Compound	Space group	Case	Method	Remark	Result
monoclinic GeSi2	Cm, monoclinic	+2% uniaxial strain along [010]	DFT (PBEsol)	-	longest Ge bond length in the first coordination shell 2.430 Å; mean transverse strain ε_trans -0.426 %
rhombohedral PbSn	R-3m, rhombohedral	+3% biaxial strain in the (10-10) plane	DFT-LDA	-	frequency of the lowest Γ-point optical mode (negative values denote imaginary frequencies) 18.64 cm⁻¹
TaNb4N5	P-6m2	+1.2% biaxial strain in the (11-20) plane	DFT (PBEsol)	-	volume 10.8 Å^3/atom
tetragonal Fe2CoNi	P4/mmm, tetragonal	-2.25% biaxial strain in the (001) plane	DFT-LDA	-	magnetic moment per atom 1.97 μB/atom
fluorite-type tin(IV) oxide	Fm-3m, cubic	-	r2SCAN meta-GGA	doubtful	energy relative to the P63/mmc phase -276.4 meV atom⁻¹
cubic Fe4C	Pm-3m, cubic	-	PET-OMat-S (machine-learned potential)	-	bulk modulus 200 GPa
α-LiFeO2-type lithium indate	-	+3.6% biaxial strain in the (001) plane	DFT (PBEsol)	-	frequency of the lowest Γ-point optical mode (negative values denote imaginary frequencies) 134.7 cm⁻¹; average ε_∞ 4.577; long-wavelength index of refraction (isotropic average) 2.139; extraordinary minus ordinary refractive index -0.045
orthorhombic Co5PdGe2Si	Amm2, orthorhombic	-	DFT (PBEsol)	-	magnetic moment per atom 0.46 μB/atom
Li4NH	I41/a	-1% biaxial strain in the (100) plane	DFT (PBEsol)	-	frequency of the lowest Γ-point optical mode (negative values denote imaginary frequencies) 161.9 cm⁻¹; average ε_∞ 5.348; long-wavelength index of refraction (isotropic average) 2.312
Ba2TiSnO6	P4/mmm	-	SevenNet-0 (machine-learned potential)	-	volume 13.9 Å^3/atom
monoclinic magnesium metavanadate (MgV2O6)	C2/m, monoclinic	at 2 GPa	DFT (PBEsol)	-	calculated density 3.831 g/cm3; nearest-neighbor distance averaged over all atoms 1.749 Å; minimum distance from V to its nearest neighbors 1.676 Å; longest V bond length in the first coordination shell 2.118 Å; ΔV/V_0 -18.67 %
HfMoN2	P-6m2	-	MACE-MPA-0 (machine-learned potential)	doubtful: it relaxed to a cell whose proportions differ from the given one's by over 8%	volume 10.9 Å^3/atom
Cs2Sr2BrCl5	I4/mmm	-	SevenNet-0 (machine-learned potential)	-	volume 38.5 Å^3/atom
orthorhombic ordered SrZr0.5Ti0.5O3	Pmna, orthorhombic	-	vdW-DF2	-	heat of formation -3.65 eV atom⁻¹
monoclinic Sc5AlN6	C2/m, monoclinic	+1.5% uniaxial strain along [100]	r2SCAN meta-GGA	-	volume 11.1 Å^3/atom
trigonal ordered CuS0.5Se0.5	P3m1, trigonal	-	PW91	-	volume 18.8 Å^3/atom